Calculated properties

Fe4Ni7Ir (space group P-1, triclinic), Mössbauer hyperfine parameters of 193Ir by r²SCAN -> Mössbauer quadrupole splitting of iridium -0.60 mm/s, EFG tensor eigenvalue Vzz for Ir -3.88 ×10²¹ V/m², η of the EFG at Ir 0.23
Ti4Mn3Au (space group P4/mmm), 197Au Mössbauer spectrum by r²SCAN -> Mössbauer quadrupole splitting of gold -1.93 mm/s, EFG tensor eigenvalue Vzz for Au -18.2 ×10²¹ V/m², η of the EFG at Au 0.00